W(110)–amorphous Al2O3–W(110) junction with O added at an areal density of 6.2 nm⁻², Al atom (bonded to 5 O at 1.81 to 1.95 Å; bonded to the added O; 3.0 Å into the amorphous Al2O3 from the electrode's outer plane) at interstitial O (1.3 Å outside the electrode's outer plane) in a stack / LAK ΔSCF on r2SCAN geometries (remark: atoms' shifts narrowly missed their lab check; one small model of the interface; the stack has a lower, rebuilt form; the oxide's binding energies are probably too high) / Al 2p CEBE (zero at E_F, scale calibrated to one measured line): 75.54 eV
monoclinic HfO2(001)/amorphous SiO2 stack, added Al atom (bonded to 5 O at 1.77 to 2.00 Å; 1.0 Å into the monoclinic HfO2 from the interface) at an O vacancy with 2 Al in place of 2 Hf beside it (charge +2; 1.2 Å into the monoclinic HfO2 from the interface) in a stack / r2SCAN ΔSCF on HSE06 geometries (remark: atoms' shifts narrowly missed their lab check; one small model of the interface; atoms move off their sites) / core-level Al 2p binding energy (from the valence band maximum of monoclinic HfO2, calibrated to one measured line): 73.55 eV
a-HfO2-coated a-In2O3, added Al atom (bonded to 5 O at 1.80 to 2.05 Å; 3.1 Å into the amorphous In2O3 from the interface) at Al on In's site with added H (charge +1; 3.5 Å into the amorphous In2O3 from the interface) in a stack / PBEsol ΔSCF on HSE06 geometries (remark: atoms' shifts narrowly missed their lab check; one small model of the interface; includes a wider rearrangement of the stack) / Al 2p photoelectron binding energy E_b (from the a-In2O3 valence-band top, scale anchored to one experimental line): 72.56 eV
SiO2 on (001)-oriented Si, added Al atom (bonded to 3 O at 1.67 to 1.69 Å; 3.2 Å into the amorphous SiO2 from the interface) at a Si dangling bond (backed by three O) with Al in place of the Si (charge 0; 3.2 Å into the amorphous SiO2 from the interface) in a stack / HSE06 ΔSCF (remark: atoms' shifts narrowly missed their lab check; one small model of the interface) / Al 2p BE (vs. Si VBM, calibrated to one measured peak): 75.32 eV
orthorhombic Hf0.5Zr0.5O2(100) film on an amorphous SiO2 substrate, added Al atom (bonded to 5 O at 1.81 to 1.87 Å; 1.9 Å into the orthorhombic Hf0.5Zr0.5O2 from the interface) at an O vacancy with 2 Al in place of Zr and Hf beside it (charge 0; 1.2 Å into the orthorhombic Hf0.5Zr0.5O2 from the interface) in a stack / PBEsol ΔSCF on HSE06 geometries (remark: atoms' shifts narrowly missed their lab check; one small model of the interface; the alloy is an ordered stand-in) / core-level Al 2p binding energy (from the valence band maximum of orthorhombic Hf0.5Zr0.5O2, calibrated to one measured line): 72.76 eV
m-HfO2(001) between two TaN(001) contacts, added Al atom (bonded to 1 O at 1.81 Å and 3 N at 1.84 to 1.93 Å; 0.3 Å outside the electrode's outer plane) at Al on Ta's site (0.3 Å outside the electrode's outer plane) in a stack / r2SCAN ΔSCF (remark: atoms' shifts narrowly missed their lab check; one small model of the interface; the stack has a lower, rebuilt form; includes a wider rearrangement of the stack; the oxide's binding energies are probably too high) / Al 2p CEBE (zero at E_F, scale calibrated to one measured line): 74.19 eV
non-crystalline Al2O3 confined between the (001) faces of two TaN electrodes, Al atom (bonded to 5 O at 1.76 to 2.12 Å; 5.0 Å into the amorphous Al2O3 from the electrode's outer plane) in a stack / r2SCAN ΔSCF (remark: atoms' shifts narrowly missed their lab check; one small model of the interface; the stack has a lower, rebuilt form; the oxide's binding energies are probably too high) / Al 2p CEBE (zero at E_F, scale calibrated to one measured line): 76.47 eV